DFT results

Calculations on a Ga atom (bonded to 4 O at 1.81 to 1.93 Å) in amorphous InGaZnO4 generated with a cooling rate of 270 K/ps (quenched sample no. 6, free of defects) with LAK on r²SCAN geometries (remark: such values missed their lab check; a learned potential made the glass) yield a C_Q(⁷¹Ga) of 17.5 MHz.
Calculations on substitutional N at the O site in a-InGaZnO with In:Ga:Zn = 10:1:1 (parent site O, CN = 3: Ga 1.87 Å, In 2.19 Å, In 2.31 Å, Fermi level: CBM, references: ½N2, ½O2) with DD-PBE0 (remark: a learned potential made the glass; not checked against measurements, and a related check on crystals missed; one site in one model) yield an E_form, charge state +1 of 5.48 eV and an E_form, charge state -1 of 4.13 eV.
With scalar-relativistic r²SCAN, we obtain for a free pair of neutral tin and hafnium atoms (lowest electronic state located, positive if the negative end points away from Hf) a dipole at 0.9 Å internuclear separation of 4.54 D, a dipole at 1 Å internuclear separation of 6.20 D, a dipole at 1.1 Å internuclear separation of 6.22 D, a dipole at 1.2 Å internuclear separation of 5.97 D, a dipole at 1.3 Å internuclear separation of 3.55 D and a dipole at 1.4 Å internuclear separation of 3.36 D.
Calculations on the gas-phase dissociative ionization e⁻ + ZrCp2Me2 → ZrCp2Me + CH3⁺ + 2 e⁻ with PBE0-D3(BJ)//ωB97X-D3(BJ) (remark: not checked against measurements) yield a thermodynamic energy threshold E_thr at 0 K of 12.51 eV.
With rev-vdW-DF2, we obtain for the dissociative step HfH → Hf + H with all species adsorbed on Hf/N-terminated HfN(100) (remark: the program warned about an electronic state) a r(Hf···H) of the scissile bond in the transition structure of 3.39 angstrom, a ν‡ (magnitude of the imaginary frequency, fixed slab) of 338 cm-1, a Bader charge on the adsorbate in the transition state (net) of -0.28 e and a ΔZPE‡ (forward) of -0.06 eV.
Calculations on an O atom (bonded to 1 Ga and 3 Zn; 2.77 Å from the defect) at an O vacancy holding two H (charge 0; as two H on metals; the missing O was bonded to 1 In, 1 Ga and 2 Zn; nearest metals Zn at 1.7 Å, Ga at 1.9 Å, Zn at 2.3 Å, In at 2.4 Å and Zn at 3.5 Å) in non-crystalline In–Ga–Zn oxide with [In]:[Ga]:[Zn] = 1:3:2 with HSE06 on r²SCAN geometries (remark: such values missed their lab check; a learned potential made the glass) yield a ¹⁷O quadrupolar coupling constant C_Q of 2.87 MHz.
Calculations on CH3O* on Mo(321) with rev-vdW-DF2 yield a closest O(ads)–Mo(surf) contact of 2.08 angstrom, a r(C–H) within the adsorbate of 1.10 angstrom and a r(C–O) within the adsorbate of 1.44 angstrom.
With binary-encounter-Bethe (BEB) theory on Hartree-Fock orbitals with an ωB97M-V threshold, we obtain for gaseous AlMe(tBu) (name: (tert-butyl)(methyl)aluminium) (remark: not checked against measurements) a k_ion (Maxwellian electrons, kBT = 2 eV) of 1.2e-15 m³/s, a k_ion (Maxwellian electrons, kBT = 3 eV) of 5.9e-15 m³/s, a k_ion (Maxwellian electrons, kBT = 5 eV) of 2.9e-14 m³/s and a k_ion (Maxwellian electrons, kBT = 10 eV) of 1.3e-13 m³/s.
Calculations on CaPdSn2 (space group Cmcm, orthorhombic) (r2SCAN-relaxed structure, a < c < b) with r²SCAN with spin–orbit coupling yield an a-axis ρ₀λ figure of merit in the constant-mean-free-path approximation of 20.6 ×10⁻¹⁶ Ω m², a resistivity–mean free path product for transport along b, constant-λ approximation of 19.5 ×10⁻¹⁶ Ω m², a ρ₀λ product along c (constant mean free path approximation) of 15.6 ×10⁻¹⁶ Ω m² and a constant-mean-free-path ρλ (harmonic mean over the three principal axes) of 18.3 ×10⁻¹⁶ Ω m².
With harmonic transition-state theory on RPBE//rev-vdW-DF2, we obtain for H scission step SiHOC(CH3)(CHC(CH3)(O))* → SiOC(CH3)(CHC(CH3)(O))* + H* on the (211) facet of Rh (remark: a bond is so stretched that an adsorbate may be little more than its pieces) a 200 °C forward rate constant, log10(k/s⁻¹) of 12.8, a 300 °C forward rate constant, log10(k/s⁻¹) of 12.8 and a 400 °C forward rate constant, log10(k/s⁻¹) of 12.8.
Calculations on the gas-phase dissociation SiCl3(NH2) → SiCl3 + NH2 with PBE0-D3(BJ)//ωB97X-D3(BJ) (remark: not checked against measurements) yield a D_0 of 4.48 eV.
Calculations on Ru(0001), with a quarter layer of O in hcp hollows (2×2), after adsorbing 15.9 F per nm² (1.01 nm² cell) with r²SCAN+rVV10 (remark: a rebuilt layer, which a real surface needn't reach) yield a broken backbonds per supercell of 18.
Calculations on the gas-phase ion-pair formation e⁻ + HfH2Cl → HfH2⁺ + Cl⁻ + e⁻ with CCSD(T)//ωB97X-D3(BJ) (remark: not checked against measurements) yield a thermodynamic energy threshold E_thr at 0 K of 8.94 eV.
Calculations on a free-standing (001) slab of polar orthorhombic (Pca21) HfO2 with 6 cation layers (polar axis along c, 1×2 supercell (52 Å²) with 2 OH⁻ adsorbed on the positive surface and 2 H⁺ on the negative, 1 Si substituting for Hf in the negative surface's outermost cation layer) with LDA on r²SCAN+rVV10 geometries (remark: the same calculation in r2SCAN+rVV10 missed its lab check; includes a lasting rearrangement of the host) yield a segregation energy, E(Si at this site) − E(Si at slab center) of -2.095 eV per Si.
With r²SCAN+rVV10, we obtain for m-phase HfO2 (P21/c) containing lutetium at 6.25% and tantalum at 6.25% of all cations (no applied stress, one SQS realization with cell contents Hf28Lu2Ta2O64) a mean Born dynamical charge of Lu of 3.86 e, a mean Born dynamical charge of Hf of 5.15 e, a mean Born dynamical charge of Ta of 6.20 e and a mean Born dynamical charge of O of -2.57 e.
Calculations on O vacancy in amorphous In–Zn–O with a cation ratio In:Zn of 1:1 (electron chemical potential at the CBM, ½O2 as the reservoir) with DD-PBE0 (remark: a learned potential made the glass; not checked against measurements) yield a formation energy standard deviation among defect sites, charge +2 of 0.66 eV.